At the DFT (PBEsol) level, Pb4TeS3 (space group Pm-3m) (remark: doubtful: the cell and its end members may not have kept one structure) shows an enthalpy of mixing ΔH_mix from the Fm-3m end members PbS and PbTe of 72.15 meV atom⁻¹.